When Zn3CdO4 (space group P3m1) is calculated with r²SCAN, the lattice parameter along the a axis is 3.299 Å and the lattice constant c is 21.76 Å.